[LAK ΔSCF on r²SCAN geometries] amorphous 2:1:3 indium-gallium-zinc oxide, O atom (neighbours Zn at 1.98 Å (which has 4 O), Ga at 2.00 Å (5 O), Zn at 2.05 Å (4 O), In at 2.28 Å (6 O)), defect-free, quenched sample 6 (remark: not checked against measurements; a learned potential made the glass): O 1s XPS binding energy shift vs. the mean over O atoms in the defect-free film = 0.41 eV
[r²SCAN ΔSCF] magnesium monoxide, fluorine–boron complex (F_O–B_Mg), charge +2, atom: O with 1 B at 1.41 Å and 4 Mg at 2.19 to 2.24 Å, 1.4 Å from the defect (remark: such values missed their lab check): O 1s core-level shift (CLS) referenced to the ideal bulk crystal = 2.78 eV, initial-state term of ΔEB(O 1s) (defective minus perfect crystal) = 2.62 eV, core-hole screening component of the oxygen 1s XPS chemical shift vs. the defect-free crystal = 0.16 eV